r2SCAN meta-GGA run on Pb2Sn2SSe3 (Pmm2, No. 25), +1.5% uniaxial strain along [010], other dimensions held finished: mean nearest-neighbour distance = 2.903 Å, shortest Se nearest-neighbour distance = 2.914 Å, distance from Se to its farthest first-shell neighbor = 3.239 Å
HSE06 hybrid DFT run on Sr4ZnO5 (I4, No. 79), on the lattice of Ca4ZnO5 finished: mean nearest-neighbour distance = 2.190 Å, mean distance between the strontium site and the 6 closest atoms = 2.395 Å